First-principles data

formula, symmetry, case, functional, lowest optical phonon at the zone centre (negative if imaginary) [cm⁻¹], mean electronic relative permittivity, long-wavelength refractive index (mean over directions)
Cu2ZnCdV2O8, C2/m, +1.5% biaxial strain in the (001) plane, PBEsol, 42.27, 6.506, 2.551